{"compound": "TlMnSe2", "space_group": "P-3m1", "method": "DFT (r2SCAN)", "density [g/cm³]": 7.18, "cohesive energy [eV/atom]": 3.25, "states at Fermi level [per eV per atom]": 0.31}
{"compound": "Li4Cr5O11", "space_group": "C2/m", "method": "DFT (r2SCAN)", "remark": "the magnetic order is undecided", "net moment [μB per atom]": 0.30}
{"compound": "LiPtAu2O4", "space_group": "P2/m", "method": "DFT (r2SCAN)", "volume [Å³ per atom]": 12.2}
{"compound": "LaPdSb", "space_group": "P63/mmc", "system": "spin-restricted", "method": "DFT (r2SCAN)", "shear modulus [GPa]": 34, "Young's modulus [GPa]": 90}